## Ca3Cu4Si4 [Immm]
r²SCAN results
density: 4.27 g/cc
E_hull (compound itself excluded from the hull): 74 meV atom⁻¹
cohesive energy per atom: 4.05 eV/atom
DOS at the Fermi level: 0.45 per eV per atom